With r2SCAN+rVV10, we obtain for a C atom (in C2HF3O2; bonded to 3 F and C) of reacted CF3COOH (turned into C3H4F3O2 (with CH3 from the slab, on Si)) on amorphous SiO2 with 2.1 OSiMe3 and 2.1 OH per nm² (coverage 0.69 per nm²) (remark: one small patch, and a learned potential made the glass; the surface is metastable, as it has a lower form; other products may be lower) a C-F bond length (min) of 1.34 Å, a distance from C to its farthest bonded F neighbor of 1.35 Å, an internuclear distance of the carbon-carbon bond of 1.54 Å and a perpendicular height above the outermost heavy atom of the adsorbate-free substrate of 0.8 Å.